Computed values

Crystal  Symmetry  Theory  Electronic permittivity by r2SCAN
CaCdSi2O6  C2/c  DFT (r2SCAN)  3.04
Li2Mg2W2O9  P-3c1, trigonal  DFT (r2SCAN)  3.82
hexagonal K2GeF6  P63mc, hexagonal  DFT (r2SCAN)  1.97
RbBr7  R-3m, rhombohedral  DFT (r2SCAN)  6.22
InSnGeTe  P-3m1, trigonal  DFT (r2SCAN)  13.28
Cs2SrPbI6  P4/mmm, tetragonal  DFT (r2SCAN)  3.95
Ba2YAsO6  Fm-3m, cubic  DFT (r2SCAN)  4.14
Mg2ZnBeSe4  I-4, tetragonal  DFT (r2SCAN)  5.06
Ag2SrSiS4  I-42m, tetragonal  DFT (r2SCAN)  5.81
Na5VO4F2  P21  DFT (r2SCAN)  2.28
norbergite (Mg3SiO4F2)  -  DFT (r2SCAN)  2.46
NaReO4  Cmcm, orthorhombic  DFT (r2SCAN)  2.56
Rb2NaBiBr6  Fm-3m, cubic  DFT (r2SCAN)  3.24
NaLi3(SO4)2  P2  DFT (r2SCAN)  2.19
PbSnO2  Pmma, orthorhombic  DFT (r2SCAN)  6.72
Sr3CeS7  Imm2, orthorhombic  DFT (r2SCAN)  6.22